## VH2P3O10 (space group P21/c, No. 14)
r2SCAN+U results
number of electrons in occupied 3d states per V atom: 3.0
barycentre of the filled part of the V 3d band referenced to the valence band edge Ev: -2.27 eV
number of electrons in occupied 1s states per H atom: 0.3
barycentre of the filled part of the H 1s band referenced to the valence band edge Ev: -9.24 eV
number of electrons in occupied 3p states per P atom: 1.0
barycentre of the filled part of the P 3p band referenced to the valence band edge Ev: -7.23 eV

## WTaSe4 (space group Pm, No. 6)
r2SCAN+rVV10 results
number of electrons in occupied 5d states per Ta atom: 3.9
number of electrons in occupied 5d states per W atom: 4.9
barycentre of the filled part of the W 5d band referenced to the valence band edge Ev: -2.72 eV
number of electrons in occupied 4p states per Se atom: 4.3
barycentre of the filled part of the Se 4p band referenced to the valence band edge Ev: -3.14 eV

## Bi3GaBa3 (space group Cmce, No. 64)
r2SCAN+rVV10 results
number of electrons in occupied 5p states per Ba atom: 6.0
barycentre of the filled part of the Ba 5p band referenced to the valence band edge Ev: -13.80 eV
number of electrons in occupied 4s states per Ga atom: 1.3
barycentre of the filled part of the Ga 4s band referenced to the valence band edge Ev: -6.45 eV
number of electrons in occupied 4p states per Ga atom: 2.1
number of electrons in occupied 6s states per Bi atom: 1.8

## VRbCs2OF5 (space group I4mm, No. 107)
r2SCAN+U results
number of electrons in occupied 2p states per O atom: 4.8
barycentre of the filled part of the O 2p band referenced to the valence band edge Ev: -2.96 eV
number of electrons in occupied 2p states per F atom: 5.7
barycentre of the filled part of the F 2p band referenced to the valence band edge Ev: -4.01 eV

## C7H6FNO4 (space group C2/c, No. 15)
r2SCAN+rVV10 results
number of electrons in occupied 2p states per C atom: 2.5
barycentre of the filled part of the C 2p band referenced to the valence band edge Ev: -5.03 eV
number of electrons in occupied 1s states per H atom: 0.5
barycentre of the filled part of the H 1s band referenced to the valence band edge Ev: -6.36 eV
number of electrons in occupied 2p states per O atom: 4.7
barycentre of the filled part of the O 2p band referenced to the valence band edge Ev: -2.94 eV

## Y6Ni2Sb (space group Immm)
DFT-r2SCAN results
number of electrons in occupied 5p states per Sb atom: 3.8
centroid of the occupied Sb 5p PDOS (EF = 0): -3.32 eV

## NbS (space group Cm, No. 8)
DFT-r2SCAN results
number of electrons in occupied 4d states per Nb atom: 4.3
centroid of the occupied Nb 4d PDOS (EF = 0): -2.78 eV
number of electrons in occupied 3p states per S atom: 4.3
centroid of the occupied S 3p PDOS (EF = 0): -5.13 eV

## NiCu5In2 (space group P4/mmm)
DFT-r2SCAN results
number of electrons in occupied 3d states per Ni atom: 9.0
centroid of the occupied Ni 3d PDOS (EF = 0): -1.44 eV
number of electrons in occupied 3d states per Cu atom: 9.8
centroid of the occupied Cu 3d PDOS (EF = 0): -3.24 eV
number of electrons in occupied 5s states per In atom: 1.3
centroid of the occupied In 5s PDOS (EF = 0): -6.70 eV

## PuYNa2O4 (space group P2/m, No. 10)
r2SCAN+U results
number of electrons in occupied 4d states per Y atom: 1.2
barycentre of the filled part of the Y 4d band referenced to the valence band edge Ev: -4.46 eV
number of electrons in occupied 6d states per Pu atom: 1.3
barycentre of the filled part of the Pu 6d band referenced to the valence band edge Ev: -4.59 eV
number of electrons in occupied 5f states per Pu atom: 5.3
barycentre of the filled part of the Pu 5f band referenced to the valence band edge Ev: -0.74 eV

## C5H4AgF3N2O3S (space group C2/c, No. 15)
r2SCAN+rVV10 results
number of electrons in occupied 2p states per N atom: 3.0
barycentre of the filled part of the N 2p band referenced to the valence band edge Ev: -5.33 eV
number of electrons in occupied 1s states per H atom: 0.6
barycentre of the filled part of the H 1s band referenced to the valence band edge Ev: -6.82 eV
number of electrons in occupied 3p states per S atom: 1.4
barycentre of the filled part of the S 3p band referenced to the valence band edge Ev: -7.34 eV

## BeCe2SiC (space group P21/m, No. 11)
DFT-r2SCAN results
number of electrons in occupied 5d states per Ce atom: 2.1
number of electrons in occupied 4f states per Ce atom: 1.0
centroid of the occupied Ce 4f PDOS (EF = 0): -0.49 eV
number of electrons in occupied 3p states per Si atom: 2.9
centroid of the occupied Si 3p PDOS (EF = 0): -1.83 eV
number of electrons in occupied 2p states per C atom: 3.1

## Al12Ru4Ce3 (space group P63/mmc, No. 194)
DFT-r2SCAN results
number of electrons in occupied 3p states per Al atom: 2.0
centroid of the occupied Al 3p PDOS (EF = 0): -3.36 eV

## MnMo2WB4 (space group Amm2, No. 38)
DFT-r2SCAN results
number of electrons in occupied 2p states per B atom: 2.5
centroid of the occupied B 2p PDOS (EF = 0): -5.58 eV

## CoCs3O4 (space group Pnma, No. 62)
r2SCAN+U results
number of electrons in occupied 5p states per Cs atom: 5.9
barycentre of the filled part of the Cs 5p band referenced to the valence band edge Ev: -7.59 eV
number of electrons in occupied 3d states per Co atom: 6.7
barycentre of the filled part of the Co 3d band referenced to the valence band edge Ev: -4.88 eV
number of electrons in occupied 2p states per O atom: 5.0
barycentre of the filled part of the O 2p band referenced to the valence band edge Ev: -1.91 eV

## RhRu3Y4 (space group Pmmm, No. 47)
DFT-r2SCAN results
number of electrons in occupied 4d states per Y atom: 2.0
centroid of the occupied Y 4d PDOS (EF = 0): -1.91 eV
number of electrons in occupied 4d states per Ru atom: 7.5
centroid of the occupied Ru 4d PDOS (EF = 0): -1.44 eV
number of electrons in occupied 4d states per Rh atom: 8.4
centroid of the occupied Rh 4d PDOS (EF = 0): -2.21 eV

## C7H10N2O5 (space group P21, No. 4)
r2SCAN+rVV10 results
number of electrons in occupied 2p states per C atom: 2.5
barycentre of the filled part of the C 2p band referenced to the valence band edge Ev: -5.18 eV
number of electrons in occupied 1s states per H atom: 0.5
barycentre of the filled part of the H 1s band referenced to the valence band edge Ev: -5.93 eV
number of electrons in occupied 2p states per O atom: 4.7
barycentre of the filled part of the O 2p band referenced to the valence band edge Ev: -3.58 eV